Computed values

crystal; space group; case; theory; remark; result
SiICH3/ZrSi2(021) (c < a < b setting, Si-terminated); -; -; rev-vdW-DF2; this method missed its lab check; ΔE_form (ref. CH4(g), SiH4(g), HI(g), H2(g)) -1.58 eV
reaction H2* → 2 H* on Al-terminated θ-CuAl2(001) precovered with 21.9 H per nm²; -; 1.46 nm² cell; harmonic transition-state theory on RPBE//rev-vdW-DF2; "a stray imaginary mode, so a lower structure may lie near; the surface itself rearranges; the layer rearranges into a higher form than its reference, and a lower one may exist"; "log10 of the forward rate coefficient in s⁻¹ at 200 °C -7.6; log10 of the forward rate coefficient in s⁻¹ at 300 °C -4.8; log10 of the forward rate coefficient in s⁻¹ at 400 °C -2.8"
a-InGaO (In:Ga = 1:5); -; "O atom (bonded to 3 Ga; 3.98 Å from the defect) at interstitial H (charge +1; as a hydroxyl; nearest metals Ga at 2.4 Å, Ga at 2.5 Å, In at 2.5 Å, Ga at 2.7 Å and Ga at 3.3 Å)"; LAK on r2SCAN geometries; "such values missed their lab check; a learned potential made the glass"; ¹⁷O NMR quadrupolar coupling parameter C_Q 4.35 MHz
α-Al2O3; R-3c; Ag on Al's site, charge 0, spin 1, about C3 symmetry, nucleus: Al with 6 O at 1.82 to 1.99 Å, 3.25 Å from the atom with the most spin, mean of 3 alike; PBEsol on HSE06 geometries; -; local spin population from Voronoi analysis 0.001 electrons
a-SiO_x with x = 1.75 (simulation cell: Si40O70); -; one triplet O2 molecule; transition-state theory on PBE0-D3(BJ) on r2SCAN+rVV10 geometries; "not checked against measurements; the glass is a bond-switching model; the search can miss sites where the gas takes an electron or reacts; uncertain by an order of magnitude or more; a real film may be far more permeable"; "log10 of the permeability coefficient in mol/(m·s·Pa) at infinite dilution and 200 °C, median over 5 simulation cells -25.5; log10 of the permeability coefficient in mol/(m·s·Pa) at infinite dilution and 400 °C, median over 5 simulation cells -22.3; log10 of the permeability coefficient in mol/(m·s·Pa) at infinite dilution and 900 °C, median over 5 simulation cells -19.1"
In atom dissolved interstitially in amorphous Ga2O3; -; Fermi level at mid-gap; r2SCAN+rVV10 on r2SCAN geometries; "not checked against measurements; a learned potential made the glass"; thermodynamically stable charge state 3 e
Cp adlayer on aluminum-terminated Ni2Al3(10-11); -; 1.93 nm² cell; optB88-vdW//rev-vdW-DF2; "not checked against measurements; at best metastable in rev-vdW-DF2; a forced packing, past saturation"; mean reaction energy per adsorbate for forming the adlayer from CH4(g) and H2(g), at 6.2 nm⁻² 6.15 eV
amorphous In-Ga oxide (In:Ga = 2:1); -; "O atom (bonded to 4 In; to 4 In and 1 Ga without the defect; 2.68 Å from the defect) at an O vacancy holding two H (charge +2; as one H on metal and a hydroxyl; the missing O was bonded to 1 In and 2 Ga; nearest metals Ga at 2.0 Å, Ga at 2.1 Å, In at 2.4 Å, In at 3.0 Å and Ga at 3.7 Å)"; DFT (r2SCAN); "not checked against measurements; a learned potential made the glass; without the cell's charged background, about 0.2 eV higher per unit of positive charge; with the core hole its sign may differ"; "initial-state chemical shift of the O 1s binding energy from its mean in the defect-free film -0.19 eV; O 1s binding energy shift in the initial-state approximation, relative to the same atom without the defect 0.24 eV"
polar orthorhombic (Pca21) ZrO2 with Sr on 6.25% of the cation sites and Ta on 12.5% of the cation sites; -; stress-free, one quasi-random Zr26Ta4Sr2O64 cell; hybrid DFT (HSE06); -; "direction-averaged clamped-strain static permittivity 29.3; static dielectric tensor component ε11 at fixed strain, with 1 along the long axis a 22.1; static dielectric constant along b at fixed strain 33.2; static k value along the polar c axis at fixed strain 32.6"
the reaction CHCHCH* → C2H2* + CH* on Pt(111); -; -; rev-vdW-DF2; -; "length of the breaking C-C bond at the TS 1.95 angstrom; imaginary frequency of the transition state (magnitude, rigid slab) 571 cm⁻¹; net adsorbate charge at the transition state from Bader analysis -0.22 e; zero-point energy correction to the forward activation energy -0.10 eV"
rock-salt lead sulphide; -; substitutional K on the Pb site; hybrid DFT (HSE06); -; "nearest-neighbor K-S distance (charge state -1) 3.08 angstrom; K displacement from the ideal lattice site, charge state -1 0.00 angstrom"
gaseous CFClBr; -; name: bromochlorofluoromethyl radical; binary-encounter-Bethe (BEB) theory on G0W0 levels//ωB97X-D3(BJ); not checked against measurements; incident electron energy at maximum ionization cross section 76 eV
C interstitial near the nitrided SiO2/4H-SiC interface on the polar faces; -; 5.4 Å into the 4H-SiC from interface 2, the C face, (000-1), of 4H-SiC against nitrided SiO2, bonded to 1 C + 2 Si at charge +2, bonded to 4 Si at charge -2; DFT (r2SCAN); "one site in one model; shallow levels aren't counted; the defect moves or rebonds away from this site; its depth differs with its charge"; "lowest-formation-energy charge state with the Fermi level at the valence band edge of 4H-SiC 2 e; stable charge state at the CBM of 4H-SiC -2 e"
baddeleyite-type hafnium dioxide; -; Zr–Y defect pair (Zr_Hf–Y_Hf), charge +1, spin 1, about C1 symmetry, nucleus: Hf with 7 O at 2.08 to 2.15 Å, 2.15 Å from the atom with the most spin; PBEsol on HSE06 geometries; -; local spin population from Voronoi analysis -0.020 electrons
ZnInGaO4 (IGZO); R3m; substitutional Au on the In site, ordered model, neutral, averaged over directions; r2SCAN + T-matrix and Boltzmann transport; "this method missed its lab check; the real, disordered material conducts heat much less well"; "lattice heat conductivity for 1 × 10¹⁷ defects per cubic centimetre at 300 K 24.0 W/(m K); lattice thermal conductivity at 300 K for a defect concentration of 1 × 10¹⁸ cm⁻³ 23.9 W/(m K); lattice thermal conductivity (LTC) with 1 × 10^19 defects/cm^3 at T = 300 K 23.5 W/(m K); lattice thermal conductivity at 300 K for a defect concentration of 1 × 10²⁰ cm⁻³ 20.4 W/(m K); phononic thermal conductivity at 300 K with 1 × 10²¹ defects per cubic centimetre 12.1 W/(m K)"
Si substituting for Mo at the coincidence interface of tetragonal MoSi2(110) with O-terminated α-quartz SiO2(0001); -; substituting for Mo 0.5 Å from the interface plane, one antisite atom per 1.59 nm², matched at 9:7 surface cells, rotated by 19°, SiO2 strained by 4.4% and 4%; DFT (r2SCAN); "not checked against measurements; an idealized interface, with no sites tried inside the SiO2; the partner has distorted"; bulk-to-segregation-site energy difference for the solute, substitutional in bulk MoSi2 as reference (negative = exothermic segregation) -5.75 eV